Computed values

| compound | space group | theory | remark | magnetic moment [Bohr magnetons per atom] |
|---|---|---|---|---|
| ZrCoSn | P$\bar{6}$2m | GGA-PBE | - | 0.00 |
| TlCu2IBr2 | Cmcm | r²SCAN | - | 0.00 |
| NaTl$_{2}$VS$_{4}$ | I$\bar{4}$2m | r²SCAN | - | 0.00 |
| YCoI | P$\bar{3}$m1 | r²SCAN+rVV10 | the magnetic order is undecided | 0.36 |